HSE run on Pb2MgMoO6 in R3 finished: calculated energy gap = 2.4 eV
HSE run on orthorhombic RbTlI6 in Pmn21 finished: calculated minimum direct band gap = 2.40 eV, calculated band gap in the presence of spin-orbit coupling = 2.13 eV
r²SCAN+rVV10 run on hexagonal Pb2SbCl in P63/mmc finished: magnetic moment per atom = 0.0 μB/atom
r²SCAN run on hexagonal CsKLi12S7 in P-6 finished: volume = 17 Å³ per atom
HSE run on PO2 in Pnma (remark: without LO-TO splitting) finished: top zone-centre optical mode = 1344 cm⁻¹
r²SCAN run on Sc2PbC in P63/mmc finished: enthalpy of formation = -0.7 eV/atom
DD-r²SCANH with spin-orbit coupling run on rhombohedral CaUO4 finished: Eg^dir − Eg (DD-r2SCANH) = 0.29 eV
r²SCAN run on Na3NbS4 in I-43m finished: magnetic moment per atom = 0.0 μB/atom